r2SCAN with HSE06 band edges run on low carnegieite (NaAlSiO4), boron-for-silicon substitution (BSi), site 4a at 0.22 0.05 0.37, in the growth that favours it most (remark: further charges may be stable) finished: formation energy in the 0 charge state with the Fermi level at the valence band maximum = 1.15 eV, formation energy in the -1 charge state with the Fermi level at the valence band maximum = 4.22 eV
DFT (r2SCAN) run on orthorhombic MnFeGa (Pnma), (001) facet, top layer Mn, then Ga finished: site-projected magnetic moment of the outermost Mn atoms = 3.93 μB, site-projected magnetic moment of the outermost Fe atoms = 2.78 μB
hybrid DFT (HSE06) run on orthorhombic Sr2YAlTe5 (Cmc21), zirconium-for-yttrium substitution (ZrY) (remark: further charges may be stable) finished: (+/0) level relative to the valence band maximum = 1.22 eV, (+/0) level's depth below the conduction band minimum = 0.55 eV
r2SCAN+rVV10 run on tetragonal TaNbSe (P4/nmm) finished: d_NN(Nb–Se) = 2.66 Å, d_NN(Ta–Se) = 2.82 Å
r2SCAN+rVV10 run on Ge0.733Y0.267Te (Fm-3m), randomly mixed alloy (remark: The cell didn't keep the structure that is given, since its atoms moved up to 1.3 Å from their sites, so its values are those of a distorted form) finished: cell volume per atom = 28.9 A^3/atom
DFT (r2SCAN) run on La4MnOS6 (P63mc), (11-20) surface, ending in S over LaS and La2MnOS2, from the bulk band edges finished: E_vac − E_VBM = 6.10 eV
hybrid DFT (HSE06) run on monoclinic Ca5Si2N6 (C2/m), nitrogen self-interstitial (N_i) (remark: further charges may be stable) finished: (3+/+) level relative to the valence band maximum = 0.00 eV, (3+/+) level's depth below the conduction band minimum = 3.72 eV, (+/0) level relative to the valence band maximum = 0.74 eV, (+/0) level's depth below the conduction band minimum = 2.98 eV, (0/-) level relative to the valence band maximum = 1.61 eV, (0/-) level's depth below the conduction band minimum = 2.11 eV
r2SCAN+rVV10 with HSE06 band edges run on tetragonal Zn3BeTe4 (I-42m), fluorine-for-tellurium substitution (FTe) finished: N_unpaired (q = +1) = 0.00, N_unpaired (q = -1) = 0.00, N_unpaired (q = -2) = 1, N_unpaired (q = -3) = 0.00